orthorhombic Y₃LuAg₂O₄ (space group Amm2) by r²SCAN => average nearest-neighbor distance around Lu (CN = 4) 2.187 angstrom